DFT results

Q: What does DFT-PBE give for antimony on the germanium site in cristobalite-type GeO2 in P4_12_12, #92 (1 in 8)?
A: The substitution energy is 2.72 eV.

Task: estimate the DFT-r2SCAN result for orthorhombic In3P2As in Imm2, #44.
Answer: energy of formation -0.38 eV per atom

Q: What does DFT-PBE give for wurtzite GaP in P6_3mc, #186 (remark: doubtful)?
A: The mean electronic relative permittivity is 10.34 and the long-wavelength refractive index (mean over directions) is 3.216.
When GaP (sphalerite, F-43m) is measured, the refractive index is 3.2. When GaP (zincblende, F-43m) is measured, the electronic permittivity is 9.09 (300 K).

Task: estimate the DFT-PBEsol result for iron on the ruthenium site (next to 4 Ni, 4 Ru and 4 Zr) in tetragonal ScZrRu3Ni3 in P-4m2, #115 (16.7% Fe).
Answer: density of states within about 0.4 eV of the Fermi level 1.069 states/eV per atom, spin polarisation near the Fermi level -0.58 %, net spin moment of the cell 1.578 μB and largest spin moment on one atom 1.874 μB

Q: What does DFT-PBE give for orthorhombic NbTi3Si4 in Pmmm, #47?
A: The volume is 15.0 Å³ per atom.

Task: estimate the DFT-PBE result for BaPb2Ti3O9 in P3m1.
Answer: volume 13.1 Å³ per atom

Task: estimate the MS2 result for tungsten on the niobium site in trigonal HfNbCN in P3m1, #156 (25% W) (remark: doubtful).
Answer: density of states within about 0.4 eV of the Fermi level 0.266 states/eV per atom

Task: estimate the PBE+D3(BJ) result for iodine on the tellurium site in trigonal Hf2ZrSe5Te in P3m1, #156 (1 in 4).
Answer: substitution energy -0.51 eV

Task: estimate the RPBE result for spinel Mg2SiO4.
Answer: calculated widest gap near the Fermi level 4.867 eV and calculated gap between filled and empty levels 4.867 eV
In experiments on Mg2SiO4 (forsterite, Pnma), the band gap is 8.7 eV (300 K, normal-incidence specular reflectance).

Task: estimate the DFT-PBEsol result for rhombohedral YAlO3 in R-3c, #167.
Answer: lattice constant a 5.250 Å, lattice constant c 12.58 Å, density 5.437 g/cm³, mean distance to the nearest neighbour 1.954 Å and shortest distance between two atoms 1.885 Å
In experiments on YAlO3 (Pnma), the density is 5.37 g/cm³ (298 K, Ce-activated).

Q: What does DFT-PBE give for bismuth on the molybdenum site (site 1 of 4) in monoclinic ordered MoS0.25Se0.25Te1.5 in Pm, #6 (1 in 8) (remark: doubtful)?
A: The net spin moment of the cell is 0.001 μB and the largest spin moment on one atom is 0.001 μB.

Task: estimate the rev-vdW-DF2 result for the (10-11) surface of Li3Al2 in R-3m (11.1 Å film) (remark: doubtful: it includes the strain energy of another functional's geometry).
Answer: surface energy 0.95 J/m²

Task: estimate the DFT-PBE result for a (100)-oriented slab of MnP (about 8 Å thick, with Te for the outermost P).
Answer: net moment 0.91 μB per atom

Task: estimate the PBE+D3(BJ) result for tetragonal ordered Sr0.5Ca0.5F2(101) surface in P4/mmm, #123 (12.9 Å film).
Answer: calculated band gap 6.67 eV

Task: estimate the mBJ result for B substituting for C in C in Fd-3m (1 in 32) (remark: doubtful).
Answer: net spin moment of the cell 0.339 μB and largest spin moment on one atom 0.030 μB

Task: estimate the DFT-PBEsol result for orthorhombic In2GaN3(100) surface in Cmc2_1, #36 (10.4 Å film).
Answer: calculated band gap 0.50 eV

Q: What does PET-OMat-S (machine-learned potential) give for a neutral Ir-on-Pt antisite (next to 2 Pd, 2 Pt and 6 Si) in IrPt2PdSi4 in Pm (32-atom cell, from the pure elements)?
A: The defect formation energy is -0.16 eV.

Q: What does DFT (LDA) give for tetragonal InGa2Sb3(100) surface in I-4m2, #119 (4.4 Å film)?
A: The calculated band gap is 0.79 eV.

Q: What does DFT-PBEsol give for trigonal In3AsSb2(11-20) surface in P-3m1, #164 (4.1 Å film)?
A: The calculated band gap is 0.00 eV.

Q: What does MACE-MPA-0 (machine-learned potential) give for Pd2Ni3 in Immm?
A: The bulk modulus is 180 GPa.

Q: What does DFT-PBE give for B2AsSb in P3m1?
A: The highest zone-centre vibration of the computed cell is 675.8 cm⁻¹.

Task: estimate the DFT-r2SCAN result for cubic Ru3Rh in Pm-3m, #221.
Answer: density of states within about 0.4 eV of the Fermi level 0.992 states/eV per atom, shear modulus (Hill average) 215.4 GPa, Young's modulus (Hill average) 528.5 GPa, highest zone-centre vibration of the computed cell 173.8 cm⁻¹, Poisson's ratio (Hill average) 0.227 and longitudinal speed of sound in a polycrystal 7.006 km/s

Q: What does DFT (LDA) give for Cl substituting for N (next to 6 Mo) in WMo3N4 in P-6m2 (1 in 16)?
A: The density of states within about 0.4 eV of the Fermi level is 0.442 states/eV per atom.

Task: estimate the DFT-PBEsol result for the (010) surface of ZrTiS4 in P21/m (7.3 Å film).
Answer: surface energy 0.74 J/m²

Q: What does SevenNet-0 (machine-learned potential) give for rhombohedral InAlSbBi in R3m, #160?
A: The elastic constant C44 is 9.84 GPa, the Poisson's ratio (Hill average) is 0.354, the longitudinal speed of sound in a polycrystal is 3.031 km/s, the transverse speed of sound in a polycrystal is 1.441 km/s and the elastic Debye temperature is 147.2 K.

Task: estimate the DFT-PBEsol result for cubic Fe2HfO4 in Fd-3m, #227.
Answer: net moment 1.14 μB per atom

Task: estimate the PET-MAD-S 1.6 (machine-learned potential) result for monoclinic Ge3Sb2Se3Te3 in Cm, #8.
Answer: volume 29.3 Å³ per atom

Q: What does PBE0 give for a neutral missing nitrogen atom (next to 3 Al and 1 In) in trigonal In2AlN3 in P3m1, #156 (24-atom cell) (remark: doubtful: the moment doesn't fit the electron count, so bands are partly filled on this k-mesh)?
A: The calculated widest gap near the Fermi level is 1.864 eV, the calculated gap between filled and empty levels is 0.000 eV, the net spin moment of the cell is 0.501 μB and the largest spin moment on one atom is 0.029 μB.

Q: What does DFT-r2SCAN give for a sheet of Mo4Te7Se (remark: doubtful)?
A: The ionization potential is 5.15 eV.

Q: What does PBE+D3(BJ) give for fcc Cs(110) surface (13.4 Å film)?
A: The density of states within about 0.2 eV of the Fermi level is 1.186 states/eV per atom.

Q: What does DFT-PBE give for monoclinic Sc3In2AlN6 in C2/m, #12?
A: The shear modulus (Hill average) is 110.0 GPa, the Young's modulus (Hill average) is 275.5 GPa, the Poisson's ratio (Hill average) is 0.253, the longitudinal speed of sound in a polycrystal is 7.650 km/s and the transverse speed of sound in a polycrystal is 4.400 km/s.

Task: estimate the PBE0 result for cubic Ba2TiSnO6 in Fm-3m, #225.
Answer: calculated band gap 5.38 eV